Crystal  Space group  System  Theory  Remark  Result
Al-substituted polar orthorhombic ZrO2 with Al on 6.25% of cation sites and 1.56% of the O sites vacant to compensate it  -  (001)-oriented film at -2% biaxial strain, single Zr30Al2O63 special quasirandom structure, lowest unconstrained polarization-switching path found for 32 formula units  r2SCAN+rVV10  not checked against measurements  ΔEsw (switching barrier) 30.6 meV per formula unit
Ga-site-doped GaAs (F-43m) with 3.4×10²⁰ Cd atoms per cm³ (1.56% of that sublattice)  -  without spin-orbit coupling, periodic arrangement of neutral dopant atoms, undoped bulk r2SCAN cell dimensions  TASK on r2SCAN geometries  not checked against measurements  v_doped/v_undoped (band velocity at the Fermi surface, supercell folding corrected) 0.94; spectral weight retained by the unfolded band at EF 86 %; Cd character of the band at the Fermi surface 3.0 %; wavefunction weight of the undoped band on the replaced atom at kF 0.4 %
the reactant complex of the gas-phase reaction MoO2Br2 + Si(OH)(OSiH3)3 → MoO2(OH)Br + SiBr(OSiH3)3  -  singlet; second reactant: a molecular model of a lone silanol; surface modeled: silica  ωB97M-V//ωB97X-D3(BJ)  not checked against measurements  298 K enthalpy referenced to the isolated reactants -45.6 kJ/mol
wurtzite BeO  P63mc  Ge on Be's site, charge +2  r2SCAN  -  d_Ge–O (3 nearest O) 1.76 angstrom; spring constant along the Ge–O axis for each of the 3 nearest O atoms 24.6 eV/Å²; separation between germanium and its 4th closest neighboring oxygen atom 1.77 angstrom; bond-stretching force constant k between Ge and its 4th closest O atom 22.3 eV/Å²
one Zn atom on free-standing pristine monolayer 1H-MoSe2  -  at the transition state for passing through  r2SCAN+rVV10  -  distance of the atom from the monolayer mid-plane 1.96 angstrom; Bader charge of Zn 0.67 e; Hirshfeld magnetic moment of Zn 0.01 μB; total magnetisation 0 μB; shortest Zn-Se distance 2.23 angstrom; shortest Zn-Mo distance 2.67 angstrom
substitutional Sn at the Ti site 1.0 Å below the Si-terminated C54-TiSi2(111) surface  -  a < b < c setting, Sn relaxes off-site  rev-vdW-DF2  this method missed its lab check on pure metals; the clean surface is partly reconstructed  substitutional defect formation energy with chemical potentials from solid α-Sn and solid Ti 1.96 eV; segregation energy ΔE_seg referenced to a like site 4.7 Å beneath the surface (negative values favour this site) -2.62 eV
ligand-exchange reaction Ni(acac)2(g) + AlH3(g) → NiH(acac)(g) + AlH2(acac)(g)  -  acac: acetylacetonate  ωB97X-D3(BJ)  -  Al–H bond length (reacting bond, second reactant) 1.59 angstrom; Al-H Mayer BO (reacting bond, reactant 2) 0.95; Hirshfeld charge at the Al center of the second reactant 0.49 e
otherwise H-terminated Si(001)-2×1  -  band of the umbrella of SiH3 bonded to Ge (one mode per cell) at the reacting site after the step SiH4(g) → SiH3* + H* (at the two atoms of one dimer (bare Si and bare Ge)), simulation cell of 2.4 nm²  r2SCAN+rVV10  the product may have lower forms  harmonic frequency ω 855 cm-1; harmonic wavenumber with deuterium substituted for hydrogen 634 cm-1
Mo  No. 229  H-N interstitial pair, 108 atoms in the defect-free supercell  RPBE on rescaled r2SCAN geometries  not checked against measurements; the interaction reaches far, so further shells and periodic images may matter  Eb of the most stable configuration found (Eb > 0 for attraction) 0.091 eV
polar o-Hf0.5Zr0.5O2 co-doped with cation-site La (6.25%) and anion-site F (3.12%)  -  at zero stress, single quasirandom Hf15Zr15La2O62F2 supercell without domain walls, tensor axes: 1 long axis, 3 along P (P = 0 in fluorite)  r2SCAN  not checked against measurements  piezoelectric charge coefficient (d33) -2.0 pm/V; piezoelectric charge coefficient (d31) -4.9 pm/V; piezoelectric charge coefficient (d32) -1.6 pm/V; piezoelectric charge coefficient (d15) -4.4 pm/V; piezoelectric charge coefficient (d24) 8.5 pm/V; effective thin-film piezoelectric constant d33,f, clamped in plane, along c -3.85 pm/V
the reactant complex of the gas-phase ligand exchange ScCl3 + Si2H6 → ScHCl2 + SiH3SiH2Cl  -  singlet  ωB97M-V//ωB97X-D3(BJ)  not checked against measurements  298 K enthalpy referenced to the isolated reactants -47.0 kJ/mol
bare Ru(0001)  -  N atom (in C10H24N3W; bonded to C and W, and to Ru of the surface; one of 2 alike) of reacted W(NtBu)2(NMe2)2 (split into C10H24N3W (on Ru) and C2H6N (on Ru)), coverage 0.63 per nm²  r2SCAN on r2SCAN+rVV10 geometries  other products may be lower  net Bader charge of the nitrogen atom in the ground state -1.15 e; N Bader charge (core-hole state, incl. hole charge) -1.13 e; extra electrons in the adsorbate's Bader volumes with the core hole relative to the ground state (overestimate of charge transfer) 0.84; max–min spread in initial-state N 1s chemical shifts among like atoms 0.22 eV
one Ne atom on free-standing monolayer 1H-MoS2 with O in place of one S of the upper face  -  -  r2SCAN+rVV10  r2SCAN+rVV10 missed its lab check on the few such cases measured; bonds of the sheet break open; new bonds form within the sheet  relative energy of the membrane-crossing TS (free gas + sheet = 0) 8.43 eV
bare bixbyite In2O3(111)  -  reaction InCl3* + TMEDA(g) → InCl3(TMEDA)* (TMEDA = tetramethylethylenediamine) at a top In atom (originally bonded to 5 O), 1.78 nm² cell  rev-vdW-DF2//r2SCAN+rVV10  not checked against measurements; a state may be metastable; the last uptake includes an O atom's return to its site  ΔE of ligand uptake -1.78 eV
(3 1 1) PtAl2 surface  No. 225  outer planes as cut: Al/Pt/Al/Al at depths of 0.0/0.4/0.9/1.8 Å  RPBE//rev-vdW-DF2  not checked against measurements; the surface reconstructs far from this termination  surface energy σ 1.21 J/m2
CH3NH* → CH2NH* + H* on Ir(111)  -  -  RPBE//rev-vdW-DF2  -  forward activation barrier from the adsorbed reactant 0.71 eV
Cu  Fm-3m  B on Cu's site  LAK + defect scattering theory  -  Δρ0/c in the dilute limit 2.92 μΩ cm per at.%
α-cristobalite SiO2(101) with 4.9 OCH3 per nm²  -  recoil ejection of O(CH3) from the surface, 1.63 nm² cell, 0 K, initial velocity along the outward normal given to the whole O(CH3) unit, which is anchored by 1 O-Si bond and whose O sits 1.83 Å below the top atom  r2SCAN molecular dynamics  not checked against measurements  estimated outward kinetic energy of the ejected O(CH3) after a recoil of 7.224 eV 0.09 eV; estimated outward kinetic energy of the ejected O(CH3) after a recoil of 7.881 eV 1.11 eV
monoclinic HfO2  -  substitutional nickel on the hafnium site (NiHf), charge +2, spin 1, about C1 symmetry, nucleus: Hf with 7 O at 2.02 to 2.33 Å, 2.33 Å from the atom with the most spin  HSE06  a lower, rearranged state exists  spin-up minus spin-down electron count in the atom's Voronoi cell -0.019 electrons; net s-electron spin within the atom's projector augmented-wave sphere -0.001 electrons; p-projected spin magnetization within the atom's PAW sphere -0.001 electrons; atomic d spin population ρd (PAW sphere) -0.018 electrons
β-Ga2O3  C2/m  interstitial H next to interstitial O, in its lowest form at each charge  HSE06  not checked against measurements  relaxation volume for q = -1, EF at the VBM 16.0 Å^3; trace of the relaxation volume tensor for q = -1, EF at the CBM 8.6 Å^3; strain derivative of the defect formation energy, dE_f/dε, for biaxial tension in the (001) plane, q = -1, EF at the VBM -275 meV/%; ∂E_form/∂ε for [100] uniaxial loading with free lateral relaxation, tensile strain positive, charge -1, Fermi energy at the VBM -66 meV/%
regular O atom near the interface of amorphous Al2O3 on ZnO(11-20)  -  0.8 Å into the amorphous Al2O3 from interface 2, total charge +1, reaction: O-H → H on another O, sought towards the channel's middle  HSE06  one path at one site in one model; not checked against measurements  forward activation energy 1.21 eV
CH4 adsorbed on a freestanding graphene sheet  -  not dissociated, surface concentration 0.77E14 cm-2  r2SCAN+rVV10  -  adsorption energy, negative when adsorption is favourable -0.13 eV
the gas-phase dissociative electron attachment e⁻ + ReBr2 → ReBr + Br⁻  -  -  CCSD(T)//ωB97X-D3(BJ)  not checked against measurements; a ground state's spin is unsure  thermochemical threshold at 0 K 0.70 eV
AlN  No. 186  (0001) intrinsic stacking fault with ...ABABCBCB... stacking, ε⊥ = −3% (tension positive), energies as enthalpies at the resulting constant normal stress  r2SCAN  -  dilatation normal to the fault plane 0.061 angstrom; fault-induced potential step ΔV (electron potential energy), crossing towards the cation face -0.409 eV
θ-CuAl2  -  substitutional molybdenum on the copper site (MoCu)  PBEsol  not checked against measurements  minimum principal component of the elastic dipole tensor (positive = expansive) 5.5 eV; intermediate principal elastic dipole component (sign convention: positive = expansive) 6.3 eV; largest principal value of the elastic dipole tensor (positive for lattice expansion) 6.3 eV
diamond-cubic Ge  Fd-3m  Se on Ge's site, net spin 1 μB at charge +1 and 0 μB at charge 0  HISS  such values missed their lab check  structural relaxation energy of the q = +1 state from the atomic positions of the q = 0 state 0.02 eV; Huang–Rhys factor in charge state +1, starting from the geometry of charge state 0 0.68; effective phonon energy at charge +1, +1/0 configuration coordinate 22 meV; structural relaxation energy of the q = 0 state from the atomic positions of the q = +1 state 0.01 eV; Huang–Rhys factor in charge state 0, starting from the geometry of charge state +1 0.66; effective phonon energy at charge 0, +1/0 configuration coordinate 21 meV
Pt2CuAl  No. 123  relaxed using the r2SCAN functional  r2SCAN + Boltzmann transport with a constant mean free path  this method missed its lab check  effective carrier density derived from the magnitude of the averaged Hall coefficient at 295 K 1.14 ×10²² cm⁻³; Hall-effect mobility at 295 K per nm of carrier mean free path 2.71 cm2/V·s
an isolated pair of neutral Be and Rb atoms  -  lowest electronic state found, spin-unrestricted  scalar-relativistic r2SCAN  -  ⟨S^2⟩ at 0.1 Å separation 3.75; ⟨S^2⟩ at 0.125 Å separation 3.75; ⟨S^2⟩ at 0.15 Å separation 3.76; ⟨S^2⟩ at 0.2 Å separation 3.76; ⟨S^2⟩ at 0.25 Å separation 3.76; ⟨S^2⟩ at 0.3 Å separation 3.76
GaN  P63mc  wurtzite structure, under a constant hydrostatic pressure of 8 GPa, in tension along [2-1-10], other stresses relaxed, stress and strain counted from the hydrostatic state  r2SCAN  -  Cauchy stress at 1% tensile strain 3.01 GPa; Cauchy stress at 2.5% tensile strain 7.35 GPa; Cauchy stress at 5% tensile strain 14.2 GPa; Cauchy stress at 7.5% tensile strain 20.2 GPa; Cauchy stress at 10% tensile strain 25.4 GPa; Cauchy stress at 12.5% tensile strain 30.0 GPa
amorphous InGaZnO4 (a-InGaZnO4)  -  O atom (bonded to 1 Ga and 2 Zn; 3.16 Å from the defect) at interstitial H (charge +1; as a hydroxyl; nearest metals Ga at 2.4 Å, Zn at 2.6 Å, Ga at 2.6 Å, Ga at 3.1 Å and Zn at 3.1 Å)  LAK on r2SCAN geometries  such values missed their lab check; a learned potential made the glass  ¹⁷O quadrupole coupling C_Q (eQV_zz/h) 4.23 MHz
gas-phase reaction Al(CH3CH(CH3)O)I2 → Al(CH3CH(CH3)O)I + I  -  -  a collision-limit estimate on ωB97M(2)//PBE0-D3(BJ) with Lindemann falloff  not checked against measurements  common logarithm of an upper bound to k in s⁻¹ at 300 °C, N2 bath gas at 100 Pa -13.7
gas-phase reaction Re(O)H⁻ → ReO⁻ + H  -  -  ωB97M-V//ωB97X-D3(BJ)  not checked against measurements  energy change on dissociation at 0 K 2.99 eV